Calculations on a (010)-oriented film of PtIr₂ (thickness ≈ 12 Å) with HSEsol yield a vacuum work function of 5.89 eV.
With r²SCAN+D3(BJ)-ATM, we obtain for the neutral oxygen interstitial (Oᵢ) in Pd₂V₃ (#139) (25-atom cell, μi = μi(pure element)) a formation energy of -0.53 eV.
Calculations on Mo₃Si₄ (#139) with DFT-r2SCAN yield a density of states within about 0.4 eV of the Fermi energy of 0.245 states/eV per atom.
Calculations on L12 Pt3Sn (Pm-3m) with DFT-HSE06 yield a calculated bandgap energy of 0.00 eV.
Calculations on a neutral vanadium vacancy (Vac_V) (next to 4 Ru and 4 V) in RuV₃ (#225) (Ru-rich case, periodic cell with 32 atoms) with MS0 (remark: doubtful: it includes the strain energy of another functional's geometry) yield a formation energy of 3.15 eV.
With DFT-r2SCAN, we obtain for RuMoNbC(112̄0) (#187) (6.0 Å thick film) a surface formation energy of 2.71 J m⁻².
Calculations on the (11-20) surface of SrVZnF6 (P312) (5.4 Å film) with DFT-HSE06 yield a surface formation energy of 0.55 J m⁻².
Calculations on a neutral Ta vacancy in TaC (I4/mmm) (under -1.6% of biaxial strain in the (001) plane, 32-atom cell) with r²SCAN+rVV10 yield a density of states within about 0.4 eV of the Fermi energy of 0.296 states/eV per atom.